Computed values

HSE06 ΔSCF on r2SCAN+rVV10 geometries run on bare monoclinic HfO2(001), surface Hf atom (bonded to 5 O, and to S of the adsorbate; 0.8 Å below the adsorbate-free surface's top heavy atom) beside reacted EtSH (split into C2H5S (on Hf) and H (on O)), coverage 0.95 per nm² (remark: its lab check passed, but had no case like this; the surface is metastable, as it has a lower form; its calibration, in a metal, may not carry over; other products may be lower; less sure for a transition metal in a compound) finished: Hf 4f7/2 binding energy (referenced to the vacuum level of the adsorbate-free surface, calibrated to one measured line) = 21.93 eV